First-principles data

r2SCAN+rVV10 with HSE06 band edges gives the Mo_i defect in ordered GeSe0.25S0.75 (space group P-1) (an ordered alloy) (remark: a lower state may be missing; a charge may not be stable; a further charge may be stable) a most positive thermodynamically stable charge state of 4 e and a lowest value of q among the stable charge states of -4 e. B2GP-PLYP-D3(BJ)//ωB97X-D3(BJ) predicts that gaseous Cr(CO)4(N2) (name: tetracarbonyl(dinitrogen)chromium) (remark: not checked against measurements; this method's vertical and adiabatic electronic energies are in an impossible order, so at least one is poor) has a vertical electron affinity (VEA) of 1.91 eV. r2SCAN gives the N_O defect in anatase titanium(IV) oxide (net spin 2 μB at charge +3 and 1 μB at charge +2, in a metastable form at charge +2) (remark: one charge is never the lowest (negative U); such energies were too low in their lab check) a vertical absorption energy for exciting an electron from the defect at charge +2 to the conduction band of 2.31 eV. ωB97X-D3(BJ) predicts that the reactant complex of the gas-phase reaction Ru(C2H5)Cp(CO)2 + Si(NH2)(OSiH3)3 → Ru(NH2)Cp(CO)2 + Si(OSiH3)3(CH2CH3) (singlet; second reactant: a molecular model of an amino group on oxide; surface modeled: silicon oxynitride) has an entropy relative to the separated reactants at 298 K and 1 bar of -204.7 J/(mol K) and a Hirshfeld charge of the first reactant fragment of 0.08 e. ωB97M-V/SMD//B3LYP-D4 with no outer waters predicts that Cr(CH3N5)2(OH)2(H2O)2⁺ (aq) (octahedral, quartet, ligand bound by 2 ring N, protonated at ring N ×2; ligand, in any protonation state: 5-aminotetrazolate) has a lowest Wiberg bond order from Cr to the ligand's ring N of 0.30, a highest Wiberg bond order from Cr to the ligand's ring N of 0.39, a WBI_min(Cr–OH) of 0.57, a largest Wiberg index between chromium and any coordinated OH⁻ of 0.61, a WBI_min(Cr–OH2) of 0.25 and a maximum chromium–water bond order (Wiberg) of 0.26. r2SCAN on r2SCAN+rVV10 geometries predicts that the reaction Si-O + CH3OH → Si-OCH3 + H-O of one molecule with one Si-O bond in amorphous organosilica (SiCOH) with a quarter of its siloxane linkages replaced by Si-CH2-Si (represented by Si32C16O48H32) (at one 1.64 Å bond picked for a low product, with the attacked Si bonded to 3 O and 1 C, and the leaving O to 2 Si at an angle of 135° to the bond) (remark: barely checked against measurements; the glass is a bond-switching model; probably about 0.2 eV too low, to judge by coupled cluster on molecules) has a ΔE‡ (relative to the separated gas molecule and glass) of 1.47 eV and an E_act with respect to the molecule's most favorable state next to the bond of 1.63 eV. RPBE//r2SCAN+rVV10 gives the reaction O-H* + Al(OiPr)3 → O-Al(OiPr)2* + iPrOH (first ligand exchange) on α-cristobalite SiO2(101) with 4.9 single silanols per nm² (1.63 nm² cell) (remark: r2SCAN+rVV10 missed its lab check on barriers) an E_a (from the adsorbed state) of 0.26 eV, a TS energy relative to isolated reactants of -0.35 eV, a reverse activation barrier E_a,r with respect to the adsorbed products of 0.78 eV and an overall barrier E_b (biggest climb from any state to a downstream state, up to and including desorption) of 0.42 eV. HSE06 ΔSCF on r2SCAN geometries predicts that the Ge_Al–Ga_Al center in sapphire (aluminium oxide) (charge -1, atom: O with 2 Al at 1.81 to 1.83 Å, 1 Ga at 2.00 Å and 1 Ge at 2.30 Å, 2.0 Å from the defect) (remark: such values missed their lab check) has an O 1s core-level shift relative to the perfect crystal of -1.24 eV.